Computed values

crystal; space group; system; method; specific surface energy [J/m²]
ScPtAl; P6_3/mmc; (11-24) facet; r2SCAN; 1.4